Computed values

1. Sc₂PbSnO₆ [R3], Mn incorporated on the Sc sublattice (Mn_Sc) (site 1 of 2), 1 out of 6: r2SCAN meta-GGA net spin magnetisation per cell 4 Bohr magnetons, maximum spin magnetic moment on a single atom 3.726 Bohr magnetons
2. cubic potassium zinc fluoride, neutral Zn vacancy defect (Vac_Zn), 35 atoms per supercell: r2SCAN meta-GGA net spin magnetisation per cell 2 Bohr magnetons, maximum spin magnetic moment on a single atom 0.122 Bohr magnetons
3. ordered Ga₀.₂Al₀.₈P [I4̄], neutral P vacancy defect (Vac_P) (next to 4 Al), 30 atoms per supercell: revPBE net spin magnetisation per cell 1 Bohr magnetons, maximum spin magnetic moment on a single atom 0.044 Bohr magnetons
4. ordered Ga₀.₅Al₀.₅P₀.₃₇₅As₀.₆₂₅ [Pm], neutral Al vacancy defect (Vac_Al) (site 4 of 4), 32 atoms per supercell: r2SCAN meta-GGA (remark: doubtful) net spin magnetisation per cell 1.065 Bohr magnetons